Computed values

| crystal | space group | system | functional | remark | result |
|---|---|---|---|---|---|
| monoclinic BiSbTe3 | P2/m | [010] axis strained uniaxially by +2% | vdW-DF-cx | doubtful | total energy per atom referenced to zero strain 1.808 meV/atom |
| monoclinic Ag2In2SeTe3 | C2 | biaxially strained by +1.2% in the (001) plane | DFT (PBEsol) | - | total energy per atom referenced to zero strain 1.395 meV/atom; average in-plane normal stress (+ tensile, − compressive) 0.637 GPa |
| rhombohedral N2TiZr | R-3m | biaxially strained by +1.5% in the (0001) plane | PET-OMAD-S (machine-learned potential) | - | total energy per atom referenced to zero strain 5.720 meV/atom; average in-plane normal stress (+ tensile, − compressive) 5.732 GPa |
| In2Ga2AlN5 | R3m | +3% uniaxial strain along [11-20] | DFT-LDA | - | total energy per atom referenced to zero strain 8.423 meV/atom; stress along the uniaxial loading direction (positive for tension) 8.714 GPa |
| monoclinic ZrCl4 (zirconium(IV) chloride) | P2/c | under +2.4% shear between [001] and [010] | PET-MAD-S 1.6+D3(BJ) (machine-learned potential) | - | total energy per atom referenced to zero strain 0.531 meV/atom; shear component of the stress tensor 0.256 GPa |
| SnSiO4 | Cmmm | +3% biaxial strain in the (001) plane, other dimensions held | DFT (PBEsol) | - | total energy per atom referenced to zero strain 25.21 meV/atom; average in-plane normal stress (+ tensile, − compressive) 12.87 GPa |
| CoCu | P3m1 | +1% biaxial strain in the (0001) plane, other dimensions held | MEAM (force field) | - | total energy per atom referenced to zero strain 3.007 meV/atom; average in-plane normal stress (+ tensile, − compressive) 4.051 GPa |
| tetragonal NbRu6Ta | P4/mmm | uniaxial [100] strain of +1.5%, laterally clamped | r2SCAN meta-GGA | doubtful | total energy per atom referenced to zero strain 3.669 meV/atom |
| monoclinic Ge3N8Si3 | C2 | [001] axis strained uniaxially by -2% | DFT (PBEsol) | - | total energy per atom referenced to zero strain 2.604 meV/atom; stress along the uniaxial loading direction (positive for tension) -3.926 GPa |
| InSn5 | F222 | +2% biaxial strain in the (001) plane | PET-OMat-S (machine-learned potential) | - | total energy per atom referenced to zero strain 4.684 meV/atom; average in-plane normal stress (+ tensile, − compressive) 1.296 GPa |
| alpha-potassium hydrogen fluoride | I4/mcm | [110] axis strained uniaxially by +0.75% | DFT-LDA | - | total energy per atom referenced to zero strain 0.143 meV/atom; stress along the uniaxial loading direction (positive for tension) 0.491 GPa |
| trigonal Co2Ir | P3m1 | biaxially strained by -3% in the (0001) plane | PET-OMat-S (machine-learned potential) | - | total energy per atom referenced to zero strain 33.55 meV/atom; average in-plane normal stress (+ tensile, − compressive) -15.93 GPa |
| PtPdTe4 | P21/c | +2.4% uniaxial strain along [001], other dimensions held | DFT (PBEsol) | - | total energy per atom referenced to zero strain 5.520 meV/atom; stress along the uniaxial loading direction (positive for tension) 2.984 GPa |
| cubic CsHgCl3 | Pm-3m | +1.5% uniaxial strain along [110] | PBEsol+D3 | - | total energy per atom referenced to zero strain 0.799 meV/atom; stress along the uniaxial loading direction (positive for tension) 0.579 GPa |
| monoclinic zinc tungsten oxide | - | [010] axis strained uniaxially by -1% | DFT (PBE) | - | total energy per atom referenced to zero strain 0.512 meV/atom; stress along the uniaxial loading direction (positive for tension) -1.242 GPa |
| fergusonite lanthanum orthoniobate | C2/c | (001) in-plane biaxial strain of +3%, no out-of-plane cell relaxation | DFT (PBEsol) | - | total energy per atom referenced to zero strain 16.51 meV/atom; average in-plane normal stress (+ tensile, − compressive) 6.193 GPa |
| rhombohedral CdMg2O8Zn5 | R3m | (0001) in-plane biaxial strain of +1.5%, no out-of-plane cell relaxation | SevenNet-0 (machine-learned potential) | - | total energy per atom referenced to zero strain 4.726 meV/atom; average in-plane normal stress (+ tensile, − compressive) 3.797 GPa |
| In3GaP4 | Cm | -0.5% biaxial strain in the (100) plane | PET-MAD-S 1.6 (machine-learned potential) | - | total energy per atom referenced to zero strain 0.533 meV/atom; average in-plane normal stress (+ tensile, − compressive) -0.733 GPa |
| rhombohedral ZnGeN2 (zinc germanium dinitride) | R-3m | biaxially strained by +0.5% in the (10-10) plane | PET-OMAD-S (machine-learned potential) | - | total energy per atom referenced to zero strain 0.669 meV/atom; average in-plane normal stress (+ tensile, − compressive) 2.214 GPa |
| ZrPdSn | F-43m | -0.75% biaxial strain in the (111) plane | DFT (PBE) | - | total energy per atom referenced to zero strain 1.712 meV/atom; average in-plane normal stress (+ tensile, − compressive) -1.701 GPa |
| hexagonal GeSi | P6_3mc | biaxially strained by -4.5% in the (11-20) plane | PET-OMAD-S (machine-learned potential) | - | total energy per atom referenced to zero strain 41.43 meV/atom; average in-plane normal stress (+ tensile, − compressive) -6.740 GPa |
| CdHgSe2 | P3m1 | -3% biaxial strain in the (11-20) plane | DFT (PBEsol) | - | total energy per atom referenced to zero strain 10.04 meV/atom; average in-plane normal stress (+ tensile, − compressive) -1.711 GPa |
| cubic Ge5Si3 | P-43m | biaxially strained by -1% in the (001) plane | Tersoff (force field) | - | total energy per atom referenced to zero strain 2.101 meV/atom; average in-plane normal stress (+ tensile, − compressive) -1.576 GPa |
| monoclinic HgTe6Zn5 | Cm | biaxially strained by -2% in the (100) plane | Stillinger-Weber (force field) | - | total energy per atom referenced to zero strain 6.370 meV/atom; average in-plane normal stress (+ tensile, − compressive) -1.793 GPa |
| tetragonal Co3Fe4Ni | I4/mmm | biaxially strained by +2.4% in the (100) plane | EAM (force field) | - | total energy per atom referenced to zero strain 12.36 meV/atom; average in-plane normal stress (+ tensile, − compressive) 6.839 GPa |
| CuPt-ordered InAlP2 | R3m | -3.6% biaxial strain in the (0001) plane | PET-MAD-S 1.6 (machine-learned potential) | - | total energy per atom referenced to zero strain 30.30 meV/atom; average in-plane normal stress (+ tensile, − compressive) -6.171 GPa |
| HfSnPtSe6 | P3m1 | +2% uniaxial strain along [1-100] | SevenNet-0+D3(BJ) (machine-learned potential) | - | total energy per atom referenced to zero strain 1.873 meV/atom; stress along the uniaxial loading direction (positive for tension) 1.288 GPa |
| tetragonal NbO8Rb3 | I-42m | biaxially strained by -1% in the (100) plane | MACE-MPA-0 (machine-learned potential) | - | total energy per atom referenced to zero strain 0.786 meV/atom; average in-plane normal stress (+ tensile, − compressive) -0.727 GPa |
| wurtzite AlN | P63mc | +1.2% biaxial strain in the (0001) plane | rev-vdW-DF2 | - | total energy per atom referenced to zero strain 4.151 meV/atom; average in-plane normal stress (+ tensile, − compressive) 5.132 GPa |
| S2Se2SiSn | - | 2D form, +3% in-plane biaxial strain | DFT (PBEsol) | - | total energy per atom referenced to zero strain 19.72 meV/atom; average in-plane stress (tensile positive) 2.773 N/m |
| face-centered cubic copper | - | biaxially strained by +1.5% in the (110) plane | GFN1-xTB (tight binding) | - | total energy per atom referenced to zero strain 1.291 meV/atom; average in-plane normal stress (+ tensile, − compressive) 1.225 GPa |
| SnGeSiS6 | Cc | -2% biaxial strain in the (001) plane | PET-OMat-S (machine-learned potential) | - | total energy per atom referenced to zero strain 2.471 meV/atom; average in-plane normal stress (+ tensile, − compressive) -0.748 GPa |